r2SCAN meta-GGA gives trigonal Bi1 Hf1 P1 Ti1 in P-3m1, trigonal a volume of 20.0 Å³ per atom.

r2SCAN meta-GGA gives monoclinic P2 S1 Zr6 in C2/m, monoclinic a volume of 19.4 Å³ per atom.

r2SCAN+rVV10 predicts that orthorhombic La2 Mg1 Ru1 in Cmcm, orthorhombic has a volume of 29.1 Å³ per atom.

r2SCAN meta-GGA gives tetragonal Ge1 Zr2 in I4/mmm, tetragonal a volume of 20.0 Å³ per atom.

r2SCAN meta-GGA predicts that Chevrel-phase UMo6S8 has a volume of 18.3 Å³ per atom.

r2SCAN meta-GGA gives monoclinic Au2 Pd3 V1 in C2/m, monoclinic a volume of 15.7 Å³ per atom.

r2SCAN meta-GGA predicts that hexagonal C2 S1 Ti4 Zn1 in P-6m2, hexagonal has a volume of 13.1 Å³ per atom.

r2SCAN meta-GGA predicts that Mg2Ga4Al in I4/mmm has a volume of 18.7 Å³ per atom.

r2SCAN meta-GGA gives orthorhombic Al1 Ca1 Ga1 Zn2 in Imm2, orthorhombic a volume of 18.9 Å³ per atom.

r2SCAN+rVV10 predicts that monoclinic O8 Rb8 Ru3 in C2/m, monoclinic has a volume of 23.5 Å³ per atom.

r2SCAN+rVV10 gives trigonal Ac2 S2 Se1 in P-3m1, trigonal a volume of 30.6 Å³ per atom.

r2SCAN meta-GGA predicts that tetragonal Ag3 Ni1 Ti8 in P4/mmm, tetragonal has a volume of 16.4 Å³ per atom.

r2SCAN meta-GGA predicts that rhombohedral Ga5 S21 Y9 in R3, rhombohedral has a volume of 21.2 Å³ per atom.

r2SCAN meta-GGA gives hexagonal As1 Ce1 H2 Ni1 in P6_3/mmc, hexagonal a volume of 12.6 Å³ per atom.

r2SCAN+U gives monoclinic Cu1 Fe1 Ir1 O6 in C2/c, monoclinic a volume of 10.5 Å³ per atom.

r2SCAN meta-GGA gives tetragonal Al3 Mg1 Y2 Zn4 in P-4m2, tetragonal a volume of 18.9 Å³ per atom.